DFT results

Formula & Symmetry & System & Method & Remark & Result \\
\hline
zirconium nickel oxide (Zr$_{3}$NiO) & No. 63 & at 600 K & DFT-r2SCAN & - & ω at 50% κ$_{ph}$ accumulation (100 nm grains) 81 cm-1; ω at 90% κ$_{ph}$ accumulation (100 nm grains) 155 cm-1 \\
silver tin fluoride (Ag$_{4}$SnF$_{10}$) & No. 87 & - & DFT-r2SCAN & has imaginary modes; may be too low, without LO-TO splitting & largest phonon frequency in the Brillouin zone 496 cm-1 \\
barium strontium silver antimonide (BaSrAgSb) & No. 216 & - & r2SCAN+rVV10 & - & mean on-site interatomic force constant (IFC) for Ba 59 N/m; mean on-site interatomic force constant (IFC) for Sr 44 N/m; mean on-site interatomic force constant (IFC) for Ag 18 N/m; mean on-site interatomic force constant (IFC) for Sb 60 N/m \\
barium lanthanum indium oxide (Ba$_{3}$LaInO$_{6}$) & No. 167 & at 300 K & DFT-r2SCAN & - & wavenumber below which vibrational modes carry 50% of the heat current 48 cm-1; wavenumber below which vibrational modes carry 90% of the heat current 189 cm-1 \\
lanthanum tin selenide (La$_{2}$SnSe$_{4}$) & No. 12 & - & r2SCAN and r2SCAN+rVV10 & - & maximum polar-mode LO frequency ω$_{LO}$ 216 cm-1 \\
NdCuW2O8 & P-1 & holes & r2SCAN+SOC & The undoped crystal's own electrons and holes change the coefficient by 10 μV/K or more up to 10¹⁸ per cm³ at 900 K, and the second set's often at heavier doping and lower temperature too. Those values hang on the gap, and on giving electrons and holes the same relaxation time. r2SCAN usually makes a gap too narrow. In the DFT code and without spin-orbit coupling, HSE06 gives these bands a gap of 2.52 eV & (PF/τ)_max (300 K) 6.9 ×10¹⁰ W/(m K² s); (PF/τ)_max (600 K) 9.3 ×10¹⁰ W/(m K² s); (PF/τ)_max (900 K) 8.5 ×10¹⁰ W/(m K² s) \\
intermetallic NbAu$_{2}$ & No. 191 & - & PBEsol+SOC & - & a-axis plasma energy 3.0 eV; ħω_p,c 6.9 eV \\
intermetallic YPd$_{2}$Al & No. 194 & - & DFT-r2SCAN & - & median phonon energy weighted by contribution to the resistivity at 77 K 13 meV \\
GaSnO(BO$_{3}$) & No. 62 & at 300 K & DFT-r2SCAN & - & median mean free path of heat carriers 56 nm; median speed of heat-carrying phonons 3.0 km s⁻¹; median phonon lifetime (heat-carrying modes) 19 ps \\
titanium tin oxide (Ti$_{3}$Sn$_{2}$O$_{10}$) & No. 35 & electron carriers & HSE06+SOC & - & Seebeck coefficient α for a doping density of 1e+18/cm³ at 900 K -666 μV/K; Seebeck coefficient α for a doping density of 1e+19/cm³ at 900 K -468 μV/K; Seebeck coefficient α for a doping density of 1e+20/cm³ at 900 K -276 μV/K; Seebeck coefficient α for a doping density of 1e+21/cm³ at 900 K -122 μV/K \\
strontium copper oxide (Sr$_{2}$Cu$_{3}$O$_{5}$) & No. 65 & at 600 K & DFT-r2SCAN & - & wavenumber below which vibrational modes carry 50% of the heat current 80 cm-1; wavenumber below which vibrational modes carry 90% of the heat current 251 cm-1 \\
ReGaSi & P4/nmm & - & DFT-r2SCAN & - & one-dimensional rms displacement of Re atoms at 298 K 0.045 Å; one-dimensional rms displacement of Ga atoms at 298 K 0.065 Å; one-dimensional rms displacement of Si atoms at 298 K 0.057 Å \\
strontium yttrium aluminum oxide (Sr$_{6}$Y$_{2}$Al$_{4}$O$_{15}$) & No. 5 & electron carriers & HSE06+SOC & - & Seebeck coefficient α for a doping density of 1e+18/cm³ at 600 K -473 μV/K; Seebeck coefficient α for a doping density of 1e+19/cm³ at 600 K -278 μV/K; Seebeck coefficient α for a doping density of 1e+20/cm³ at 600 K -110 μV/K \\
hexagonal GeSb$_{4}$Te$_{7}$ & - & Sb 3d photoelectron line, reference: antimony, in space group 166 & DFT-r2SCAN & - & binding energy relative to the valence band maximum 528.77 eV; core-level shift 0.57 eV; core-level shift in the initial-state approximation 0.36 eV; relaxation contribution to the binding energy shift 0.21 eV \\
Bi$_{3}$B$_{5}$O$_{12}$ & No. 62 & - & r2SCAN+rVV10 & without LO-TO splitting & maximum zone-center phonon frequency (no LO-TO splitting) 1446 cm-1 \\
K3DyV2O8 & P-3m1 & - & DFT-r2SCAN & has imaginary modes & largest imaginary phonon frequency -52 cm-1; largest phonon frequency in the Brillouin zone 1011 cm-1; highest longitudinal-optic mode frequency at the Brillouin zone centre 1011 cm-1 \\